Calculated properties

Al(CH3CH(CH2)CH3)Cp adsorbed on Al/Co-terminated CoAl(110) was studied in rev-vdW-DF2 (remark: the program warned about an electronic state), where its net Bader charge on the adsorbate equals -0.32 e, its work function change on adsorption (one adsorbate per 1.6 nm²) equals -0.57 eV and its highest harmonic wavenumber of the adsorbate equals 3045 cm-1. Rh(CH3C(O)CHC(CH2)O)(acac) adsorbed on Rh(211) (acac: acetylacetonate) was studied in rev-vdW-DF2, where its net Bader charge on the adsorbate equals -0.70 e, its work function change on adsorption (one adsorbate per 1.78 nm²) equals -0.62 eV and its highest harmonic wavenumber of the adsorbate equals 3062 cm-1. Within rev-vdW-DF2, HCOO adsorbed on a (0001) ruthenium surface already carrying 1.9 ethylcyclopentadienyl ligands per square nanometer (lateral cell area: 1.59 nm²) is found to have a net Bader charge on the adsorbate of -0.66 e, a work function change on adsorption of -0.10 eV and a highest harmonic wavenumber of the adsorbate of 2907 cm-1. Within rev-vdW-DF2, acac adsorbed on Co/Si-terminated CoSi(100) precovered with 15.4 Si per nm² (1.56 nm² cell, acac: acetylacetonate) (remark: the surface itself rearranges; an adsorbed state may be short-lived; the layer is metastable) is found to have a net Bader charge on the adsorbate of -2.07 e, a work function change on adsorption of -0.15 eV and a highest harmonic wavenumber of the adsorbate of 3071 cm-1.